- W2Mo2S7Se in Pm, No. 6, free-standing 2D crystal, 2-layer: DFT-LDA (remark: doubtful) VBM depth below vacuum 5.26 eV